DFT results

| formula | symmetry | case | functional | remark | result |
|---|---|---|---|---|---|
| silicon carbide (SiC) | F-43m, cubic | Si-site N impurity at the Lomer edge dislocation with C core, Burgers vector 1/2⟨110⟩, line along ⟨110⟩, glide plane (001), core structure: 5/7 ring, one defect per 12.3 Å of line | DFT-r2SCAN | this method missed its lab check in Si; the crystal between the cell's cores is strongly sheared | binding energy to the dislocation (positive if they attract, charge +1) 2.63 eV; binding energy to the dislocation (positive if they attract, charge 0) 2.63 eV |
| boron arsenide (BAs) | F-43m, cubic | Ge_B at the As core of the 90° Shockley partial dislocation, Burgers vector 1/6⟨112⟩, line along ⟨110⟩, glide plane (111), core structure: glide set, with the double-period reconstruction, one defect per 13.5 Å of line | HSE06 on r²SCAN geometries | the same calculation in r2SCAN missed its lab check in Si; the core shifts or is rebuilt, so it depends on the defects' spacing; includes the potential of a charged line, which depends on the cell | binding energy to the dislocation (positive if they attract, Fermi level 46% of the way up the gap, charge -1 at the core and +1 in the bulk) 1.46 eV; binding energy to the dislocation (positive if they attract, charge +1) 0.69 eV |
| gallium arsenide (GaAs) | F-43m, cubic | Cd_Ga at the As core of the 30° Shockley partial dislocation, Burgers vector 1/6⟨112⟩, line along ⟨110⟩, glide plane (111), core structure: glide set, with its core atoms paired along the line, one defect per 16.0 Å of line | DFT-r2SCAN | this method missed its lab check in Si; includes the potential of a charged line, which depends on the cell | binding energy to the dislocation (positive if they attract, charge -1) 0.55 eV |
| indium phosphide (InP) | F-43m, cubic | substitutional Se on the P site at the P-core 30° Shockley partial, Burgers vector 1/6⟨112⟩, line along ⟨110⟩, glide plane (111), core structure: glide set, with its core atoms paired along the line, one defect per 16.7 Å of line | dielectric-dependent r²SCAN hybrid on r²SCAN geometries | the same calculation in r2SCAN missed its lab check in Si; only the best place tried, as it's hardly bound or is repelled; includes the potential of a charged line, which depends on the cell | binding energy to the dislocation (positive if they attract, charge +1) -0.04 eV |